DFT results

- low-density non-crystalline InGaZnO4 (mass density 5.24 g/cm³), O atom (bonded to 2 Ga and 1 Zn at 1.82 to 1.97 Å), sample 2, generated by quenching, no defect introduced: r2SCAN with semicore states (remark: such values missed their lab check; a learned potential made the glass) quadrupole coupling C_Q of ¹⁷O 4.35 MHz
- amorphous In-Ga-Zn-O (In:Ga:Zn = 4:1:1), O atom (bonded to 3 In and 1 Ga; to 2 In and 1 Ga without the defect; 3.05 Å from the defect) at an O vacancy holding one H (charge -1; as H on metal; the missing O was bonded to 4 In; nearest metals In at 1.8 Å, In at 2.0 Å, In at 2.6 Å, In at 2.8 Å and In at 3.4 Å): r2SCAN meta-GGA (remark: such values missed their lab check; a learned potential made the glass; it may ionize in a larger cell; metals trap two of the electrons, and in HSE06 such forms are almost never as stable as charge +1) quadrupole coupling C_Q of ¹⁷O 3.12 MHz, field-gradient asymmetry η 0.54
- amorphous In-Ga-Zn-O (In:Ga:Zn = 1:3:6), O atom (bonded to 2 Ga and 1 Zn at 1.79 to 2.34 Å), sample 2, generated by quenching, no defect introduced: LAK on r2SCAN geometries (remark: such values missed their lab check; a learned potential made the glass) quadrupole coupling C_Q of ¹⁷O 4.42 MHz
- amorphous In2O3, O atom (bonded to 4 In; 3.20 Å from the defect) at an O vacancy holding one H (charge +1; as H on metal; the missing O was bonded to 4 In; nearest metals In at 1.8 Å, In at 2.6 Å, In at 2.6 Å, In at 3.6 Å and In at 3.6 Å): LAK on r2SCAN geometries (remark: such values missed their lab check; a learned potential made the glass; includes a lasting rearrangement of the glass) quadrupole coupling C_Q of ¹⁷O 1.77 MHz
- amorphous In-Ga-Zn-O (In:Ga:Zn = 5:1:3), O atom (bonded to 2 In and 1 Zn; to 1 In and 2 Zn without the defect; 2.71 Å from the defect) at an O vacancy holding two H (charge 0; as two H on metals; the missing O was bonded to 3 In and 1 Zn; nearest metals In at 2.0 Å, In at 2.5 Å, Zn at 2.5 Å, In at 2.7 Å and In at 2.8 Å): r2SCAN meta-GGA (remark: such values missed their lab check; a learned potential made the glass; includes a lasting rearrangement of the glass) quadrupole coupling C_Q of ¹⁷O 4.53 MHz, field-gradient asymmetry η 0.22
- amorphous In-Ga oxide (In:Ga = 1:5), O atom (neighbours Ga at 1.81 Å (which has 4 O), Ga at 1.92 Å (3 O), In at 2.12 Å (5 O); 2.17 Å from the defect) at an O vacancy (charge 0; the missing O was bonded to 4 Ga; nearest metals Ga at 1.3 Å, Ga at 1.6 Å, Ga at 2.3 Å, Ga at 2.3 Å and Ga at 3.4 Å): HSE06 on r2SCAN geometries (remark: such values missed their lab check; a learned potential made the glass) quadrupole coupling C_Q of ¹⁷O 5.58 MHz, field-gradient asymmetry η 0.15
- non-crystalline Ga-Zn oxide of metal composition Ga:Zn = 5:1, O atom (bonded to 3 Ga; 2.77 Å from the defect) at interstitial H (charge -1; as H on metal; nearest metals Ga at 1.7 Å, Ga at 2.0 Å, Ga at 2.2 Å, Ga at 2.7 Å and Ga at 2.9 Å): r2SCAN meta-GGA (remark: such values missed their lab check; a learned potential made the glass; usually not the lowest form at this charge) quadrupole coupling C_Q of ¹⁷O 6.22 MHz, field-gradient asymmetry η 0.27
- non-crystalline In-Ga oxide of metal composition In:Ga = 1:1, O atom (bonded to 3 In and 1 Ga at 2.09 to 2.32 Å), sample 2, generated by quenching, no defect introduced: HSE06 on r2SCAN geometries (remark: such values missed their lab check; a learned potential made the glass) quadrupole coupling C_Q of ¹⁷O -1.76 MHz
- amorphous In-Ga-Zn-O (In:Ga:Zn = 2:2:1), O atom (bonded to 1 In and 2 Ga at 1.83 to 2.17 Å), sample 8, generated by quenching, no defect introduced: LAK on r2SCAN geometries (remark: such values missed their lab check; a learned potential made the glass) quadrupole coupling C_Q of ¹⁷O 4.89 MHz
- amorphous In-Ga-Zn oxide (In:Ga:Zn = 5:1:6), O atom (bonded to 1 In and 3 Zn; 3.23 Å from the defect) at an O vacancy (charge 0; the missing O was bonded to 2 In and 1 Ga; nearest metals Ga at 1.5 Å, In at 1.8 Å, Zn at 3.2 Å, In at 3.3 Å and Zn at 3.4 Å): r2SCAN meta-GGA (remark: such values missed their lab check; a learned potential made the glass; includes a lasting rearrangement of the glass) quadrupole coupling C_Q of ¹⁷O 2.81 MHz, field-gradient asymmetry η 0.13
- amorphous In-Ga-Zn oxide (In:Ga:Zn = 1:2:1), O atom (bonded to 2 In and 2 Ga at 1.91 to 2.33 Å), defect-free, quenched sample 1: r2SCAN meta-GGA (remark: such values missed their lab check; a learned potential made the glass) quadrupole coupling C_Q of ¹⁷O -1.58 MHz, field-gradient asymmetry η 0.68
- non-crystalline Ga-Zn oxide of metal composition Ga:Zn = 1:2, O atom (bonded to 1 Ga and 3 Zn at 1.90 to 2.24 Å), sample 2, generated by quenching, no defect introduced: r2SCAN with semicore states (remark: such values missed their lab check; a learned potential made the glass) quadrupole coupling C_Q of ¹⁷O -2.63 MHz
- Ga2O3 in the amorphous phase, O atom (of a hydroxyl; neighbours Ga at 1.90 Å (which has 5 O), Ga at 2.01 Å (6 O); H at 0.969 Å; 0.97 Å from the defect) at interstitial H (charge +1; as a hydroxyl; nearest metals Ga at 2.3 Å, Ga at 2.6 Å, Ga at 2.7 Å, Ga at 2.8 Å and Ga at 2.9 Å): HSE06 on r2SCAN geometries (remark: such values missed their lab check; a learned potential made the glass; includes a lasting rearrangement of the glass) quadrupole coupling C_Q of ¹⁷O -7.17 MHz, field-gradient asymmetry η 0.54
- non-crystalline Ga-Zn oxide of metal composition Ga:Zn = 1:5, O atom (bonded to 1 Ga and 2 Zn; 3.28 Å from the defect) at an O vacancy holding one H (charge +1; as H on metal; the missing O was bonded to 4 Zn; nearest metals Zn at 1.8 Å, Zn at 1.9 Å, Zn at 1.9 Å, Zn at 2.7 Å and Ga at 3.8 Å): HSE06 on r2SCAN geometries (remark: such values missed their lab check; a learned potential made the glass) quadrupole coupling C_Q of ¹⁷O 4.46 MHz
- amorphous In-Ga-Zn-O (In:Ga:Zn = 10:1:1), O atom (of a hydroxyl; neighbours In at 2.29 Å (which has 6 O), In at 2.34 Å (6 O), In at 2.43 Å (6 O); H at 0.974 Å; 0.97 Å from the defect) at interstitial H (charge +1; as a hydroxyl; nearest metals In at 2.6 Å, In at 2.7 Å, In at 2.7 Å, Ga at 2.9 Å and In at 3.0 Å): r2SCAN meta-GGA (remark: such values missed their lab check; a learned potential made the glass) quadrupole coupling C_Q of ¹⁷O -6.18 MHz, field-gradient asymmetry η 0.74
- amorphous In-Ga-Zn-O (In:Ga:Zn = 2:1:3), O atom (bonded to 2 In and 2 Zn; 2.32 Å from the defect) at interstitial H (charge -1; as a hydroxyl; nearest metals Zn at 2.4 Å, Zn at 2.6 Å, In at 2.7 Å, In at 2.7 Å and Zn at 2.8 Å): HSE06 on r2SCAN geometries (remark: such values missed their lab check; a learned potential made the glass; it may ionize in a larger cell; metals trap two of the electrons, and in HSE06 such forms are almost never as stable as charge +1; includes a lasting rearrangement of the glass) quadrupole coupling C_Q of ¹⁷O 2.75 MHz
- amorphous In-Ga-Zn oxide (In:Ga:Zn = 3:2:1), O atom (bonded to 1 In and 2 Ga at 1.88 to 2.13 Å), defect-free, quenched sample 2: LAK on r2SCAN geometries (remark: such values missed their lab check; a learned potential made the glass) quadrupole coupling C_Q of ¹⁷O 3.31 MHz
- non-crystalline Ga-Zn oxide of metal composition Ga:Zn = 1:1, O atom (bonded to 1 Ga and 3 Zn; 2.92 Å from the defect) at an O vacancy holding one H (charge -1; as H on metal; the missing O was bonded to 1 Ga and 3 Zn; nearest metals Ga at 1.5 Å, Zn at 1.7 Å, Zn at 1.8 Å, Zn at 2.0 Å and Ga at 3.3 Å): LAK on r2SCAN geometries (remark: such values missed their lab check; a learned potential made the glass; metals trap two of the electrons, and in HSE06 such forms are almost never as stable as charge +1) quadrupole coupling C_Q of ¹⁷O 2.15 MHz
- amorphous In-Ga-Zn-O (In:Ga:Zn = 1:1:2), O atom (bonded to 1 In, 1 Ga and 1 Zn; 3.87 Å from the defect) at an O vacancy (charge 0; the missing O was bonded to 2 Ga and 1 Zn; nearest metals Ga at 1.6 Å, Ga at 1.6 Å, Zn at 2.4 Å, Zn at 3.2 Å and Zn at 3.6 Å): LAK on r2SCAN geometries (remark: such values missed their lab check; a learned potential made the glass) quadrupole coupling C_Q of ¹⁷O 3.34 MHz
- non-crystalline In-Zn oxide of metal composition In:Zn = 1:3, O atom (bonded to 1 In and 3 Zn at 1.92 to 2.14 Å), sample 2, generated by quenching, no defect introduced: LAK on r2SCAN geometries (remark: such values missed their lab check; a learned potential made the glass) quadrupole coupling C_Q of ¹⁷O -2.24 MHz
- amorphous In-Ga-Zn-O (In:Ga:Zn = 2:1:2), O atom (bonded to 2 In and 1 Ga at 1.88 to 2.12 Å), sample 2, generated by quenching, no defect introduced: r2SCAN meta-GGA (remark: such values missed their lab check; a learned potential made the glass) quadrupole coupling C_Q of ¹⁷O 5.21 MHz, field-gradient asymmetry η 0.52
- amorphous In-Ga-Zn oxide (In:Ga:Zn = 2:1:1), O atom (bonded to 1 In and 2 Ga at 1.86 to 2.13 Å), defect-free, quenched sample 5: r2SCAN with semicore states (remark: such values missed their lab check; a learned potential made the glass) quadrupole coupling C_Q of ¹⁷O 4.89 MHz
- amorphous In-Ga-Zn-O (In:Ga:Zn = 1:3:2), O atom (bonded to 2 In and 2 Zn at 1.92 to 2.14 Å), sample 7, generated by quenching, no defect introduced: HSE06 on r2SCAN geometries (remark: such values missed their lab check; a learned potential made the glass) quadrupole coupling C_Q of ¹⁷O 2.93 MHz
- amorphous In-Ga-Zn-O (In:Ga:Zn = 3:1:2), O atom (bonded to 2 In and 2 Zn at 2.04 to 2.15 Å), sample 6, generated by quenching, no defect introduced: r2SCAN meta-GGA (remark: such values missed their lab check; a learned potential made the glass) quadrupole coupling C_Q of ¹⁷O 2.72 MHz, field-gradient asymmetry η 0.47
- non-crystalline In-Zn oxide of metal composition In:Zn = 2:1, O atom (bonded to 3 In and 1 Zn; 3.31 Å from the defect) at interstitial H (charge -1; as a hydroxyl; nearest metals Zn at 2.2 Å, In at 2.6 Å, Zn at 2.9 Å, In at 3.1 Å and In at 3.1 Å): HSE06 on r2SCAN geometries (remark: such values missed their lab check; a learned potential made the glass; the structure isn't a minimum in HSE06; it may ionize in a larger cell; metals trap two of the electrons, and in HSE06 such forms are almost never as stable as charge +1; includes a lasting rearrangement of the glass) quadrupole coupling C_Q of ¹⁷O 3.37 MHz
- amorphous In-Ga-Zn-O (In:Ga:Zn = 1:1:4), O atom (bonded to 1 In and 3 Zn; 3.79 Å from the defect) at an O vacancy holding one H (charge -1; as H on metal; the missing O was bonded to 4 Zn; nearest metals Zn at 1.1 Å, Zn at 1.6 Å, Zn at 2.2 Å, Zn at 3.2 Å and Zn at 3.3 Å): r2SCAN meta-GGA (remark: such values missed their lab check; a learned potential made the glass; metals trap two of the electrons, and in HSE06 such forms are almost never as stable as charge +1; includes a lasting rearrangement of the glass) quadrupole coupling C_Q of ¹⁷O -1.24 MHz, field-gradient asymmetry η 0.52